Computed values

homogeneous gas reaction in which HfF4 and BCl3 swap ligands to yield HfClF3 and BCl2F / transition-state theory with Eckart tunneling on ωB97M-V//ωB97X-D3(BJ) (remark: not checked against measurements; overstated, as the saddle lies below the reactants) / log10 of the high-pressure-limit rate constant (cm³ molecule⁻¹ s⁻¹) at 100 °C: -11.9 / log10 of the high-pressure-limit rate constant (cm³ molecule⁻¹ s⁻¹) at 200 °C: -12.2 / log10 of the high-pressure-limit rate constant (cm³ molecule⁻¹ s⁻¹) at 300 °C: -12.4 / log10 of the high-pressure-limit rate constant (cm³ molecule⁻¹ s⁻¹) at 400 °C: -12.6
the gas-phase protolysis SiH2Cl2 + CH3SH → SiH2ClSCH3 + HCl / transition-state theory with Eckart tunneling on PBE0-D3(BJ)//ωB97X-D3(BJ) (remark: the same calculation in ωB97M-V missed its lab check on rates; part of the path wasn't followed, so the barrier may be higher) / log10 of the high-pressure-limit rate constant (cm³ molecule⁻¹ s⁻¹) at 100 °C: -25.3 / log10 of the high-pressure-limit rate constant (cm³ molecule⁻¹ s⁻¹) at 200 °C: -22.9 / log10 of the high-pressure-limit rate constant (cm³ molecule⁻¹ s⁻¹) at 300 °C: -21.4 / log10 of the high-pressure-limit rate constant (cm³ molecule⁻¹ s⁻¹) at 400 °C: -20.2
gas-phase protolysis NbCp(CO)4 + CH3OH → Nb(CH3O)(CO)4 + CpH / transition-state theory with Eckart tunneling on PBE0-D3(BJ)//ωB97X-D3(BJ) (remark: the same calculation in ωB97M-V missed its lab check on rates) / log10 of the high-pressure-limit rate constant (cm³ molecule⁻¹ s⁻¹) at 100 °C: -30.7 / log10 of the high-pressure-limit rate constant (cm³ molecule⁻¹ s⁻¹) at 200 °C: -27.3 / log10 of the high-pressure-limit rate constant (cm³ molecule⁻¹ s⁻¹) at 300 °C: -25.0 / log10 of the high-pressure-limit rate constant (cm³ molecule⁻¹ s⁻¹) at 400 °C: -23.4
gas-phase abstraction Rh(EtCp)(chd) + F → Rh(cyclo[C(CHCH3)CHCHCHCH])(chd) + HF, chd: 1,3-cyclohexadiene / transition-state theory with Eckart tunneling on PW6B95-D3(BJ)//ωB97X-D3(BJ) (remark: not checked against measurements; in ωB97M-V at 300 °C it's limited by collisions, so only an upper bound; overstated, as the saddle lies below the reactants) / log10 of the high-pressure-limit rate constant (cm³ molecule⁻¹ s⁻¹) at 100 °C: -9.3 / log10 of the high-pressure-limit rate constant (cm³ molecule⁻¹ s⁻¹) at 200 °C: -9.2 / log10 of the high-pressure-limit rate constant (cm³ molecule⁻¹ s⁻¹) at 300 °C: -9.2 / log10 of the high-pressure-limit rate constant (cm³ molecule⁻¹ s⁻¹) at 400 °C: -9.2